Calculated properties

With PBEsol ΔSCF on r2SCAN+rVV10 geometries, we obtain for a C atom (in a molecule with no bond to the surface; bonded to H and 2 C; one of 4 alike) of intact adsorbed benzotriazole on amorphous SiO2 with 4.1 OH per nm² (coverage 0.69 per nm²) (remark: not checked against measurements; one small patch, and a learned potential made the glass; the surface is metastable, as it has a lower form) a core-level C 1s binding-energy shift (relative to C bonded to H and 2 C in gaseous benzotriazole, a mean over 4 such atoms) of -0.63 eV.